[HSE06-D3(BJ) on r²SCAN+rVV10 geometries] parallel bilayer of SnS2 in AbC CaB stacking, stacking listed bottom to top, anions in uppercase (remark: not checked against measurements; sensitive to the layer spacing, which this method didn't relax): relative energy with respect to AbC AbC stacking = 112.62 meV per unit cell
[r²SCAN+rVV10] parallel bilayer of HfS2 midway between AbC AbC and AbC BcA stacking, stacking listed bottom to top, anions in uppercase (remark: not checked against measurements): relative energy with respect to AbC AbC stacking = 22.56 meV per unit cell, spacing of the atomic planes bounding the van der Waals gap = 3.175 angstrom